DFT results

formula, symmetry, case, method, remark, "defect–dislocation binding energy for q = +1, positive for attraction [eV]", "defect–dislocation binding energy for q = 0, positive for attraction [eV]"
Si, "Fd-3m, #227", "interstitial Cr at the perfect screw dislocation, Burgers vector 1/2⟨110⟩, line along ⟨110⟩, core structure: glide set, reconstructed with a double period, one defect per 15.4 Å of line", DFT (r2SCAN), "this method missed its lab check; the clean core has a lower form, which was corrected for", 0.67, 1.00